Calculated properties

crystal  theory  remark  n-SBH [eV]  p-SBH [eV]
La contact on InGaAs2(110)  r2SCAN with HSE06 band edges  this method failed a lab check: a barrier's change between two contacts on one III–V crystal; this method failed a lab check: a barrier's change between two nitrides or other such compounds on Si or Ge  0.146  0.373